the study of a defect (r2SCAN, against HSE06's band edges) run on O3 Rb2 Sn2 (Cmcm), interstitial hydrogen atom (Hᵢ) finished: defect formation energy (DFE) with EF at the center of the band gap, under defect-favoring growth conditions = 1.74 eV
r2SCAN run on Au1 Pt5 Sn2 (I4mm) finished: theoretical Eg = 0.0 eV